Simulation summary

Calculations on Ca4LaYSe6 [C2/m] with r2SCAN+SOC (remark: doubtful: it includes the strain energy of another functional's geometry) yield an alloy formation enthalpy from the P-3m1 parent compounds Ca2LaSe3 and Ca2YSe3 of 4.634 meV per atom.